Pd5TlAs (P4/mmm, no. 123) by RPBE → adsorption energy of S by RPBE -0.782 eV, adsorption energy of H less that of S by RPBE 0.32 eV
Bi3GeSe6 (Cmc21), (110) surface by r²SCAN+rVV10 → work function 4.34 eV
Y4GeS3 (R-3m, no. 166) by DFT-r2SCAN → calculated band gap 0.00 eV
Mg3CdS4 (P-43m, no. 215), (221) surface by r²SCAN+rVV10 (remark: may be polar) → surface energy 0.98 J/m²
Ce2CdSb4 (P-4m2, no. 115), (001) surface by r²SCAN+rVV10 → surface energy 0.94 J/m²
potassium orthotungstate (I4/mmm, no. 139) by DFT-r2SCAN → magnetic moment 0.00 μB per atom
caesium hexafluorouranate(V) (R-3, no. 148), (11-20) surface by r²SCAN+rVV10 → surface energy 0.20 J/m²
LiCu2PS4 (I-42m, no. 121) by DFT-r2SCAN → volume 17.8 Å³ per atom